{"compound": "C10H8CdCl4N2", "space_group": "P21/c", "method": "r2SCAN+rVV10", "m*_DOS (electrons) [m0]": 6.3, "Nc at 300 K [cm^-3]": 4e+20, "ΔE to next CB [eV]": 0.00, "hole effective mass mh* [m0]": 1.9, "hole density-of-states effective mass [m0]": 5.2, "effective valence band density of states (300 K) [cm^-3]": 2.9e+20}
{"compound": "Cs2NaCmCl6", "space_group": "Fm-3m, #225", "method": "r2SCAN+rVV10", "site-projected magnetic moment of curium [Bohr magnetons]": 6.65}
{"compound": "Ti2NiOsSb2", "space_group": "I-42d, #122", "method": "r2SCAN meta-GGA", "heat of formation [eV atom⁻¹]": -0.61}
{"compound": "PdCuAuAl", "space_group": "F-43m", "method": "r2SCAN meta-GGA", "average net Bader charge per Pd atom [e]": -0.88, "average net Bader charge per Cu atom [e]": 0.26, "average net Bader charge per Au atom [e]": -1.30, "average net Bader charge per Al atom [e]": 1.92}
{"compound": "Sr2Pd3Si", "space_group": "R-3m, #166", "method": "r2SCAN meta-GGA", "distance between the nearest palladium and silicon atoms [Å]": 2.66, "distance between the nearest strontium and palladium atoms [Å]": 3.05}
{"compound": "NiPd6Cu5", "space_group": "Cmmm, #65", "method": "r2SCAN meta-GGA", "ρλ along the worst axis [×10⁻¹⁶ Ω m²]": 15.9, "spin polarization P of the electric current [%]": 35}
{"compound": "Cs2Ag2PaTe4", "space_group": "C222, #21", "method": "r2SCAN+rVV10", "energy above the convex hull [meV/atom]": 132, "cohesion energy [eV atom⁻¹]": 3.58, "mass density [g/cm^3]": 5.91, "formation energy per atom including spin-orbit coupling [eV atom⁻¹]": -0.824}
{"compound": "ZrGa2Al", "space_group": "I-4m2, #119", "method": "r2SCAN meta-GGA", "imaginary part of the interband dielectric function at 0.5 eV": 17, "imaginary part of the interband dielectric function at 0.75 eV": 14, "imaginary part of the interband dielectric function at 1 eV": 14, "imaginary part of the interband dielectric function at 1.25 eV": 12, "imaginary part of the interband dielectric function at 1.5 eV": 18, "imaginary part of the interband dielectric function at 2 eV": 17}
{"compound": "cubic Laves phase TmAl2", "method": "r2SCAN meta-GGA", "density of states at the Fermi energy [per eV per atom]": 0.61}
{"compound": "K4Fe3F12", "space_group": "C2/m", "method": "HSE06 hybrid DFT", "max abs(m) in Fe atomic spheres [Bohr magnetons]": 4.04, "max abs(m) in F atomic spheres [Bohr magnetons]": 0.13}
{"compound": "NiPdF2", "space_group": "R-3m, #166", "method": "r2SCAN+U+rVV10", "distance between the nearest nickel and fluorine atoms [Å]": 1.98, "distance between the nearest palladium and fluorine atoms [Å]": 2.84}
{"compound": "GePoO4", "space_group": "I41/amd, #141", "method": "r2SCAN meta-GGA", "4s orbital population per Ge atom (occupied states)": 0.5, "Ge 4s-band center vs. VBM (occupied states) [eV]": -7.19, "4p orbital population per Ge atom (occupied states)": 0.9, "Ge 4p-band center vs. VBM (occupied states) [eV]": -4.16, "6p orbital population per Po atom (occupied states)": 1.5, "Po 6p-band center vs. VBM (occupied states) [eV]": -4.87}
{"compound": "CaAu2Zn2Ga2", "space_group": "R-3m", "method": "r2SCAN meta-GGA", "shear modulus [GPa]": 18.6, "E [GPa]": 51.6, "Poisson's ratio": 0.38, "mass density [g/cm^3]": 8.69, "bulk modulus [GPa]": 67.0, "universal elastic anisotropy (AU)": 3.5}
{"compound": "ScRu4ZnGa2", "space_group": "P4/mmm, #123", "method": "r2SCAN meta-GGA", "imaginary part of the interband dielectric function at 3 eV": 14, "imaginary part of the interband dielectric function at 5 eV": 8.6}
{"compound": "RbNa3Cu2As2", "space_group": "Pm, #6", "method": "r2SCAN meta-GGA", "distance between the nearest copper and arsenic atoms [Å]": 2.32, "distance between the nearest sodium and arsenic atoms [Å]": 3.04, "nearest-neighbour Na–Na distance [Å]": 3.15, "distance between the nearest rubidium and copper atoms [Å]": 3.29}
{"compound": "CuMgPtO4", "space_group": "Imma", "method": "r2SCAN+U", "net magnetic moment μ [μ_B/atom]": 0.00}